Calculated properties

Ta4CoRh in F-43m by PBEsol (remark: not the ground state; doubtful) => ΔE_f 0.51 eV per atom